O4PbSi (P2/c) by r2SCAN+rVV10 -> V/N 10 Å3/atom
BaMg2P2 (I4/mmm) by r²SCAN (remark: without LO-TO splitting) -> ω_max(Γ) 352 cm^-1
SrBe2P2 (I4/mmm) by PBEsol -> lowest ω_opt(Γ) (< 0 if imaginary) 112.3 cm^-1
LaAgAu3 (Imm2) by r²SCAN -> V/N 22 Å3/atom
BeCd3Te5Zn (R3m) by PBEsol -> C13 30.39 GPa, C33 86.34 GPa, C44 15.61 GPa, isotropic Poisson ratio (VRH) 0.328, longitudinal wave velocity of the polycrystalline aggregate 3.448 km/s, polycrystalline shear wave velocity 1.746 km/s
Au2Cd2MgY (P-3m1) by PET-MAD-S 1.6 (machine-learned potential) (remark: without LO-TO splitting) -> ω_max(Γ) 227 cm^-1
Mg6NbPb3Ti2 (C2/m) by OFR2 -> electronic DOS in a window of about ±0.4 eV centered on the Fermi energy 0.645 states/eV per atom, mixing energy relative to Mg2TiPb and Mg2NbPb in the P4/mmm structure -0.746 meV per atom
Cu2STe (I-42d) by LDA -> electronic DOS in a window of about ±0.2 eV centered on the Fermi energy 0.678 states/eV per atom
BeMg3S2SeTe (Cm), under uniaxial strain of -1.6% in the [010] direction by PET-OMat-S+D3(BJ) (machine-learned potential) -> E_strain 1.111 meV per atom, uniaxial stress (tension positive) -0.973 GPa
Mn6N (P-31m) by r2SCAN-L -> heat of formation 0.0 eV per atom
SrGaBS4 (P4/nbm) by PBEsol -> lowest ω_opt(Γ) (< 0 if imaginary) 54.33 cm^-1, orientationally averaged electronic relative permittivity ε_r,∞ 5.132, orientationally averaged refractive index in the long-wavelength limit 2.265, optical anisotropy Δn (n_e − n_o) 0.234
W3VCN (Imm2) by PBEsol (remark: without LO-TO splitting) -> ω_max(Γ) 758 cm^-1
Cs2PtCl2Br2 (Pmm2), -3% biaxial strain in the (001) plane, other dimensions held by TPSS -> theoretical lowest direct bandgap 1.975 eV
Pd5ZnAs (P4/mmm), on the lattice of Pd5ZnP by r²SCAN (remark: without LO-TO splitting) -> ω_max(Γ) 264 cm^-1
GaInTe2 (P3m1) by HSE06+D3(BJ) -> V/N 31 Å3/atom
C2GeInSc4 (P-6m2) by PBEsol -> electronic DOS in a window of about ±0.2 eV centered on the Fermi energy 0.486 states/eV per atom, polycrystalline shear modulus in the Voigt-Reuss-Hill approximation 63.49 GPa, Young's modulus (Voigt–Reuss–Hill average) 156.7 GPa, C11 195.8 GPa, C12 63.22 GPa, C13 42.48 GPa
Pb3Se2Te2Zn (R3m) by PET-MAD-S 1.6 (machine-learned potential) -> heat of formation -0.5 eV per atom
Al4As4CdS (R3m) by r²SCAN -> lowest ω_opt(Γ) (< 0 if imaginary) 41.74 cm^-1, directionally averaged lattice thermal conductivity κ_L at 300 K 20.33 W/mK, lattice thermal conductivity perpendicular to the c axis at 300 K 26.45 W/mK, average κ_L at 300 K (isotopically pure) 20.59 W/mK
FeV2 (Fmmm) by r²SCAN (remark: doubtful) -> lowest ω_opt(Γ) (< 0 if imaginary) 169.6 cm^-1
GeO7Sc2Si (Cm) by r²SCAN -> unit-cell edge length a 6.527 angstrom, lattice parameter b 8.599 angstrom, c-axis lattice parameter 4.809 angstrom, ρ 3.817 g/cm3, average nearest-neighbor distance ⟨d_NN⟩ 1.746 angstrom, conventional-cell β 102.7 deg
NbP2Ti (P-3m1) by SOGGA -> heat of formation -1.1 eV per atom
BeTe3Zn2 (Imm2) by PBEsol -> V/N 26 Å3/atom
BaGa3Zn (I-4m2) by AM05 -> theoretical E_gap 0.0 eV
Zr2As (I4/mmm), +1% uniaxial strain along [001] by r²SCAN -> unit-cell edge length a 3.933 angstrom, c-axis lattice parameter 15.38 angstrom, ρ 7.187 g/cm3, average nearest-neighbor distance ⟨d_NN⟩ 2.797 angstrom, shortest Zr nearest-neighbour distance 2.781 angstrom, longest Zr–X distance (X = first-shell neighbor) 2.889 angstrom